DFT results

crystal	symmetry	functional	calculated E_gap [eV]
Cu2ZnSiSe2S2	Pc	r2SCAN meta-GGA	1.7